DFT results

Crystal	Case	Theory	Remark	O 1s BE shift (initial state only) vs. mean O BE of the defect-free film [eV]	ΔE_B(O 1s, initial state) with respect to the same site in the defect-free cell [eV]
amorphous indium gallium zinc oxide with an atomic ratio of In:Ga:Zn = 2:1:3	O atom (bonded to 4 Zn; 3.02 Å from the defect) at an O vacancy holding one H (charge +1; as H on metal; the missing O was bonded to 1 In, 1 Ga and 2 Zn; nearest metals Zn at 1.8 Å, Zn at 1.9 Å, In at 2.2 Å, Ga at 2.3 Å and Zn at 3.4 Å)	DFT (r2SCAN)	not checked against measurements; a learned potential made the glass; without the cell's charged background, about 0.2 eV higher per unit of positive charge; with the core hole its sign may differ	-0.30	0.12
amorphous indium gallium zinc oxide with an atomic ratio of In:Ga:Zn = 1:3:2	O atom (bonded to 1 In, 1 Ga and 2 Zn; 3.89 Å from the defect) at interstitial H (charge +1; as a hydroxyl; nearest metals Zn at 2.5 Å, Zn at 2.5 Å, In at 2.6 Å, In at 2.7 Å and In at 2.8 Å)	DFT (r2SCAN)	not checked against measurements; a learned potential made the glass; without the cell's charged background, about 0.2 eV higher per unit of positive charge; with the core hole its sign may differ	0.15	0.02
amorphous indium gallium zinc oxide with an atomic ratio of In:Ga:Zn = 1:3:6	O atom (bonded to 1 In and 3 Zn; 2.89 Å from the defect) at an O vacancy holding one H (charge +1; as H on metal; the missing O was bonded to 4 Zn; nearest metals Zn at 1.8 Å, Zn at 2.1 Å, Zn at 2.7 Å, Zn at 2.8 Å and Ga at 3.5 Å)	DFT (r2SCAN)	not checked against measurements; a learned potential made the glass; without the cell's charged background, about 0.2 eV higher per unit of positive charge; with the core hole its sign may differ	-0.44	0.05
amorphous In-Zn mixed oxide with a molar In-to-Zn ratio of 1:5	O atom (bonded to 4 Zn; 3.08 Å from the defect) at interstitial H (charge -1; as a hydroxyl; nearest metals Zn at 2.0 Å, Zn at 2.3 Å, Zn at 2.5 Å, Zn at 2.5 Å and Zn at 2.8 Å)	DFT (r2SCAN)	not checked against measurements; a learned potential made the glass; it may ionize in a larger cell; metals trap two of the electrons, and in HSE06 such forms are almost never as stable as charge +1; without the cell's charged background, about 0.2 eV higher per unit of positive charge; with the core hole its sign may differ	0.04	0.03
amorphous Ga-Zn oxide (Ga:Zn = 1:2)	O atom (neighbours Ga at 1.93 Å (which has 4 O), Zn at 1.95 Å (4 O), Zn at 2.00 Å (4 O), Zn at 2.11 Å (5 O); 1.43 Å from the defect) at an O vacancy (charge +2; the missing O was bonded to 1 Ga and 3 Zn; nearest metals Ga at 1.8 Å, Zn at 2.2 Å, Zn at 2.3 Å, Zn at 2.3 Å and Zn at 3.1 Å)	DFT (r2SCAN)	not checked against measurements; a learned potential made the glass; without the cell's charged background, about 0.2 eV higher per unit of positive charge; with the core hole its sign may differ	0.79	1.26
amorphous In-Zn mixed oxide with a molar In-to-Zn ratio of 5:1	O atom (bonded to 3 In; to 4 In without the defect; 2.83 Å from the defect) at an O vacancy with one H 2.8 Å away (charge -1; as H on metal; the missing O was bonded to 2 In and 1 Zn; the metals nearest to the vacant site are In at 1.8 Å, Zn at 1.9 Å, In at 2.5 Å, Zn at 2.7 Å and In at 3.6 Å)	DFT (r2SCAN)	not checked against measurements; a learned potential made the glass; it may ionize in a larger cell; metals trap two of the electrons, and in HSE06 such forms are almost never as stable as charge +1; without the cell's charged background, about 0.2 eV higher per unit of positive charge; with the core hole its sign may differ	-0.45	-0.21
amorphous indium gallium zinc oxide with an atomic ratio of In:Ga:Zn = 4:1:1	O atom (bonded to 3 In and 1 Ga; to 2 In and 1 Ga without the defect; 3.03 Å from the defect) at interstitial H (charge -1; as a hydroxyl; nearest metals In at 2.5 Å, In at 2.7 Å, In at 2.8 Å, In at 3.2 Å and In at 3.3 Å)	DFT (r2SCAN)	not checked against measurements; a learned potential made the glass; metals trap two of the electrons, and in HSE06 such forms are almost never as stable as charge +1; includes a lasting rearrangement of the glass; without the cell's charged background, about 0.2 eV higher per unit of positive charge; with the core hole its sign may differ	0.35	0.37
amorphous In-Zn mixed oxide with a molar In-to-Zn ratio of 1:3	O atom (bonded to 2 In and 2 Zn; 2.75 Å from the defect) at an O vacancy with one H 3.7 Å away (charge -1; as H on metal; the missing O was bonded to 4 Zn; the metals nearest to the vacant site are Zn at 1.3 Å, Zn at 1.7 Å, Zn at 1.7 Å, Zn at 2.8 Å and In at 3.3 Å)	DFT (r2SCAN)	not checked against measurements; a learned potential made the glass; it may ionize in a larger cell; metals trap two of the electrons, and in HSE06 such forms are almost never as stable as charge +1; includes a lasting rearrangement of the glass; without the cell's charged background, about 0.2 eV higher per unit of positive charge; with the core hole its sign may differ	-0.21	0.00
amorphous In-Ga oxide (In:Ga = 1:5)	O atom (neighbours Ga at 1.83 Å (which has 4 O), Ga at 1.95 Å (5 O), In at 2.07 Å (4 O); 2.74 Å from the defect) at an O vacancy (charge +2; the missing O was bonded to 1 In and 2 Ga; nearest metals Ga at 2.2 Å, Ga at 2.4 Å, Ga at 2.8 Å, Ga at 2.8 Å and In at 2.9 Å)	DFT (r2SCAN)	not checked against measurements; a learned potential made the glass; without the cell's charged background, about 0.2 eV higher per unit of positive charge; with the core hole its sign may differ	0.48	0.83
amorphous indium gallium zinc oxide with an atomic ratio of In:Ga:Zn = 2:1:2	O atom (neighbours Zn at 1.88 Å (which has 3 O), In at 2.01 Å (4 O), In at 2.08 Å (6 O); 2.96 Å from the defect) at an O vacancy holding one H (charge +1; as H on metal; the missing O was bonded to 1 In, 1 Ga and 1 Zn; nearest metals Ga at 1.9 Å, Zn at 2.2 Å, Zn at 2.7 Å, In at 3.0 Å and Ga at 3.7 Å)	DFT (r2SCAN)	not checked against measurements; a learned potential made the glass; without the cell's charged background, about 0.2 eV higher per unit of positive charge; with the core hole its sign may differ	-0.12	0.17
amorphous In-Ga-Zn oxide (In:Ga:Zn = 1:2:1)	O atom (bonded to 1 In, 2 Ga and 1 Zn; 3.51 Å from the defect) at an O vacancy holding one H (charge +1; as H on metal; the missing O was bonded to 1 In and 2 Zn; nearest metals Zn at 1.9 Å, In at 1.9 Å, Zn at 1.9 Å, Ga at 3.5 Å and Ga at 3.7 Å)	DFT (r2SCAN)	not checked against measurements; a learned potential made the glass; includes a lasting rearrangement of the glass; without the cell's charged background, about 0.2 eV higher per unit of positive charge; with the core hole its sign may differ	0.23	0.01
amorphous Ga-Zn mixed oxide with a molar Ga-to-Zn ratio of 5:1	O atom (bonded to 4 Ga; to 3 Ga without the defect; 3.36 Å from the defect) at interstitial H (charge -1; as a hydroxyl; nearest metals Zn at 2.2 Å, Ga at 2.6 Å, Ga at 2.7 Å, Ga at 2.8 Å and Ga at 2.9 Å)	DFT (r2SCAN)	not checked against measurements; a learned potential made the glass; metals trap two of the electrons; includes a lasting rearrangement of the glass; without the cell's charged background, about 0.2 eV higher per unit of positive charge; with the core hole its sign may differ	0.30	0.62